Simulation summary

diffusion of the Ti vacancy along the coincidence interface of C54 TiSi2(001) with N-terminated wurtzite AlN(000-1), surface cells 4:9, twist θ = 0.1°, ε(AlN) = 2.5% and 1.9%, a < b < c | r2SCAN (remark: this method missed its lab check; an idealized interface) | segregation energy from the same defect in bulk TiSi2 (negative if bound) -2.05 eV
Co3 on θ-TaN(0001) terminated by a full NH layer in place of the next N | PBEsol (remark: an idealized termination; the same calculation in r2SCAN+rVV10 missed its lab check; reactions weren't searched for, so a lower one may exist) | energy of a form that breaks surface bonds, relative to the lowest intact form 0.09 eV